{"compound": "triclinic Cd₁₅CrSi₁₆N₃₂", "space_group": "No. 1", "method": "r2SCAN", "remark": "the magnetic order is undecided", "largest site-resolved magnetic moment [μ_B]": 3.11, "volume magnetization μ0M [T]": 0.06, "energy gain of the FM state over the most stable alternative spin configuration [meV per magnetic atom]": 0.0}
{"compound": "monoclinic Li₃CrV₂O₆", "space_group": "No. 12", "method": "r2SCAN+U+rVV10", "remark": "the magnetic order is undecided", "largest site-resolved magnetic moment [μ_B]": 2.38, "energy gain of the FM state over the most stable alternative spin configuration [meV per magnetic atom]": -56}
{"compound": "rhombohedral Mn₂FeCr₃O₈", "space_group": "No. 166", "method": "r2SCAN+U", "largest site-resolved magnetic moment [μ_B]": 4.00, "volume magnetization μ0M [T]": 0.00, "energy gain of the FM state over the most stable alternative spin configuration [meV per magnetic atom]": -66, "observed": "MnFe0.5Cr1.5O4 (alloy, spinel, Fd-3m): saturation moment per atom = 0.111 μB"}
{"compound": "orthorhombic GdRhAl", "space_group": "No. 62", "method": "r2SCAN", "remark": "the magnetic order is undecided", "largest site-resolved magnetic moment [μ_B]": 7.08, "volume magnetization μ0M [T]": 0.00, "absolute value of the spin polarization at EF [%]": 0.00, "energy gain of the FM state over the most stable alternative spin configuration [meV per magnetic atom]": -4}
{"compound": "hexagonal Hf₂NbMn₃", "space_group": "No. 194", "method": "r2SCAN", "largest site-resolved magnetic moment [μ_B]": 2.97, "volume magnetization μ0M [T]": 0.00, "absolute value of the spin polarization at EF [%]": 0.00, "energy gain of the FM state over the most stable alternative spin configuration [meV per magnetic atom]": -29}
{"compound": "monoclinic Sc₂CuGe", "space_group": "No. 11", "method": "r2SCAN", "largest site-resolved magnetic moment [μ_B]": 0.21, "volume magnetization μ0M [T]": 0.13, "absolute value of the spin polarization at EF [%]": 40, "energy gain of the FM state over the most stable alternative spin configuration [meV per magnetic atom]": 11}
{"compound": "Ca4CoO6", "space_group": "R-3c", "method": "r2SCAN+rVV10", "remark": "the magnetic order is undecided", "largest site-resolved magnetic moment [μ_B]": 0.86, "volume magnetization μ0M [T]": 0.00, "energy gain of the FM state over the most stable alternative spin configuration [meV per magnetic atom]": -1}
{"compound": "Fe5B6", "space_group": "Cmmm", "method": "r2SCAN", "largest site-resolved magnetic moment [μ_B]": 1.90, "volume magnetization μ0M [T]": 1.22, "absolute value of the spin polarization at EF [%]": 45, "energy gain of the FM state over the most stable alternative spin configuration [meV per magnetic atom]": 7}